Simulation summary

| compound | space group | case | theory | remark | surface energy per unit area [J/m2] |
|---|---|---|---|---|---|
| Nb3W | R-3m | (0001) surface, 5.6 Å film | HSE06 | doubtful: it includes the strain energy of another functional's geometry | 2.9 |
| orthorhombic Ga2Co | Cmcm | (001)-oriented surface, 22.4 Å film | PBEsol | - | 1.6 |
| monoclinic Mo3W6Nb2 | C2/m | (110)-oriented surface, 8.8 Å film | PET-OMAD-S (machine-learned potential) | - | 3.3 |
| cotunnite PbCl2 | Pnma | (001) surface, 19.9 Å film | PBEsol | - | 0.3 |
| tetragonal PdRu2Hf3 | P4/mmm | (110)-oriented surface, 9.0 Å film | PET-OMAD-S (machine-learned potential) | - | 1.8 |
| tetragonal HgRb2O2 | I4/mmm | (110)-oriented surface, 11.6 Å film | MACE-MPA-0 (machine-learned potential) | - | 0.2 |
| AgCu2 | I4/mmm | (110) surface, 5.7 Å film | vdW-DF-C09 | - | 1.8 |
| rhombohedral NbTa6 | R-3 | (10-10)-oriented surface, 10.6 Å film | r²SCAN+SOC | doubtful: it includes the strain energy of another functional's geometry | 2.7 |
| hexagonal Sc3YMg3 | P63/m | (0001)-oriented surface, 5.2 Å film | PBEsol | - | 1.1 |
| orthorhombic Sn2Pb3Se5 | Immm | (100)-oriented surface, 8.5 Å film | GAM | doubtful: it includes the strain energy of another functional's geometry | 0.1 |
| VMnRuZn | F-43m | (110) surface, 8.3 Å film | r2SCAN | doubtful | 1.9 |
| hexagonal Ga2Ti6As | P-62m | (10-10)-oriented surface, 12.1 Å film | PET-OMAD-S (machine-learned potential) | - | 2.0 |
| ScTiO | P4/nmm | (110) surface, 4.4 Å film | SevenNet-l3i5 (machine-learned potential) | - | 0.6 |
| hexagonal Au5Sc | P-62m | (10-10)-oriented surface, 17.3 Å film | SG4 | doubtful: it includes the strain energy of another functional's geometry | 1.2 |
| cubic Rh6Mn2B | Fm-3m | (111)-oriented surface, 13.4 Å film | PET-OMat-S (machine-learned potential) | - | 1.8 |
| trigonal Ni3Sr2 | P-3m1 | (10-10)-oriented surface, 3.5 Å film | HSE03 | doubtful: it includes the strain energy of another functional's geometry | 0.8 |